Ag<sub>2</sub>AlBO<sub>4</sub> (100) (I-4), 4.8 Å thick film by optPBE-vdW → electron affinity 3.65 eV
Na<sub>2</sub>AgCl<sub>3</sub> (001) (Immm), 11.7 Å thick film by r²SCAN → electron affinity 2.09 eV